Formula & Space group & Method & Result \\
\hline
Mg3Hg2Se3Te2 & Cm & evGW0@r2SCAN & theoretical E$_g$^dir 1.511 eV \\
Cu3VS3Se & R3m & B3LYP & V/N 22.2 Å3/atom \\
ZnNiHf$_4$ & Cmmm & PBEsol & theoretical energy gap 0.00 eV \\
CuRuNb & P6$_3$/mmc & HSE06 & V/N 14.1 Å3/atom \\